First-principles data

PET-OMAD-S (machine-learned potential) predicts that SrAuAs (P-6m2) has an elastic constant C44 of 24.05 GPa, a Poisson's ratio (Hill average) of 0.274, a longitudinal speed of sound in a polycrystal of 3.573 km/s, a transverse speed of sound in a polycrystal of 1.994 km/s and an elastic Debye temperature of 228.1 K.